Computed values

Crystal & Space group & Case & Theory & Remark & Result \\
\hline
C5H8F4N2O & C2/c & +0.75% biaxial strain in the (001) plane & r2SCAN+D3(BJ) & - & theoretical lowest direct bandgap 4.906 eV \\
AlYZn2 & Fm-3m & - & PET-OMAD-S (machine-learned potential) & - & compression modulus 75 GPa \\
TiCo & Pm-3m & -3.6% uniaxial strain along [111], other dimensions held & vdW-DF & doubtful & magnetization M 0.34 μB per atom \\
Mg2FeTaN4 & P2/m & - & DFT (PBEsol) & not the ground state & magnetization M 0.00 μB per atom \\